Calculated properties

* Fe3CoPt2Ni2 (No. 47): GAM DOS within ~0.4 eV of EF 0.791 states/eV per atom, DOS spin polarization near EF -67.23 %, largest local magnetic moment (spin contribution) 3.085 μ_B
* Ga5AlSn (P4/mmm): vdW-DF2 DOS within ~0.4 eV of EF 0.413 states/eV per atom
* CaAuBi (No. 166): r2SCAN DOS within ~0.4 eV of EF 0.164 states/eV per atom
* Ti3AuH3 (No. 223): PBEsol DOS within ~0.4 eV of EF 0.547 states/eV per atom
* CsCl-type iron monosilicide, In substitutional on Si, 1/16 substitution: r2SCAN-L (remark: doubtful: the average over energy may be far from the value at the Fermi level itself, and can even change the other way) DOS within ~0.4 eV of EF 0.279 states/eV per atom
* ScTi2Ir9 (P4/mmm), Ag substituting for Ir (site 1 of 4), 11.1% Ag: WC DOS within ~0.4 eV of EF 0.788 states/eV per atom
* Al2C (No. 194): rVV10 DOS within ~0.4 eV of EF 0.051 states/eV per atom
* Zr3NbC2N2 (No. 187): optB88-vdW DOS within ~0.4 eV of EF 0.312 states/eV per atom
* Co2Pt (No. 62): SOGGA11 DOS within ~0.4 eV of EF 1.208 states/eV per atom, DOS spin polarization near EF -52.32 %, largest local magnetic moment (spin contribution) 1.783 μ_B
* BaCuBi (No. 187), Cd substitutional on Cu, 1/8 substitution: r2SCAN+SOC DOS within ~0.4 eV of EF 0.361 states/eV per atom
* Ca3La3Pd4 (No. 5), Li substitutional on Pd (site 1 of 3), 1/12 substitution: r2SCAN DOS within ~0.4 eV of EF 0.761 states/eV per atom
* TiNbMoAl5 (No. 123), neutral Al-on-Mo antisite, supercell size: 32 atoms: HISS DOS within ~0.4 eV of EF 0.308 states/eV per atom